Formula	Symmetry	Case	Theory	Remark	Work function [eV]
Y4AgAl3	-	(110) film, about 10 Å thick	r2SCAN meta-GGA	-	3.26
Mg3La3PdIn2(10-10) surface	P-62m, No. 189	19.8 Å film	r2SCAN+SOC	-	2.97
Ni2AuInSb(11-20) surface	P3m1, No. 156	4.2 Å film	r2SCAN meta-GGA	-	4.59
MoPt5	P-62m	(10-10) surface, 12.4 Å film	GGA-PBEsol	-	5.41
Ni3Si4(001) surface	C2/m, No. 12	13.5 Å film	r2SCAN+rVV10	-	4.54
titanium trichloride	C2/c, No. 15	sheet, 2 layers	DFT-LDA	doubtful	5.16
SnAs	-	(100) film, about 8 Å thick, with In for the outermost Sn	DFT-LDA	-	4.68
Zr2TiSi2(100) surface	P4/mbm, No. 127	13.6 Å film	r2SCAN meta-GGA	-	3.45
Au2Cu3	R-3m	(0001) surface, 10.7 Å film	HSE06 hybrid DFT	doubtful	4.51
Sc5AsSe5	C2/m	(010) surface, 8.1 Å film	r2SCAN meta-GGA	-	3.54
AuAg4(110) surface	I4/m, No. 87	9.1 Å film	GGA-PBEsol	-	4.33
CaNiSi2(001) surface	Cmcm, No. 63	3.9 Å film	HSE06 hybrid DFT	-	3.72
TiIn(110) surface	Pmma, No. 51	10.2 Å film	HSEsol	-	3.98
PdAuCuSn2	P3m1	(11-20) surface, 8.8 Å film	AM05	-	4.31
NbTi2C3(11-20) surface	P-3m1, No. 164	9.2 Å film	HSE06 hybrid DFT	-	3.84
PdAu2Sn6(100) surface	C2/m, No. 12	5.0 Å film	vdW-DF-cx	-	4.25
TaIrZn2(100) surface	I-4m2, No. 119	8.3 Å film	vdW-DF-C09	-	4.17
Ga2S2Te	-	Bi incorporated on the Te sublattice (BiTe) in a sheet, 1 in 12	GGA-PBEsol	-	5.29
La2ZnSi(010) surface	P21/m, No. 11	10.3 Å film	r2SCAN+SOC	-	2.83
ordered LaP0.5As0.5(110) surface	P4/mmm, No. 123	6.0 Å film	WC	-	3.44
Hf5NbRu6(001) surface	Immm, No. 71	20.3 Å film	r2SCAN+SOC	-	4.34
TaRhP(001) surface	Pnma, No. 62	10.7 Å film	HISS	-	4.38
YbGa	Pm-3m	(110) surface, 7.5 Å film	r2SCAN meta-GGA	-	3.66
Sn2Te3	Pnma, No. 62	sheet, 2 layers	r2SCAN+rVV10	-	4.98
In5S7(110) surface	C2/m, No. 12	3.6 Å film	r2SCAN+SOC	-	5.00
Ca2Rh6B	Fm-3m	(111) surface, 9.3 Å film	HSE06 hybrid DFT	-	3.84
RuS	P4/nmm	sheet, 1 layer	r2SCAN+D3(BJ)	-	4.79
Hf3Si2(101) surface	P4/mbm, No. 127	8.0 Å film	GAM	-	3.67
ScPdIn2(001) surface	Cmcm, No. 63	3.6 Å film	r2SCAN meta-GGA	-	3.91
TiVWMn(110) surface	F-43m, No. 216	8.5 Å film	HSE06 hybrid DFT	-	4.66
Co4Zn(110) surface	I4/m, No. 87	3.9 Å film	r2SCAN+SOC	-	4.56
WCr2(10-10) surface	P63/mmc, No. 194	8.2 Å film	HSE06 hybrid DFT	-	4.57